Calculated properties

Compound, Space group, Theory, Remark, Result
Pb₄Sn₃S₇, "Imm2, no. 44", AM05, doubtful: it includes the strain energy of another functional's geometry, E_f -0.53 eV per atom
Sc2Ir11AuIn2, I4/mmm, PET-OMat-S (machine-learned potential), -, bulk modulus K 218 GPa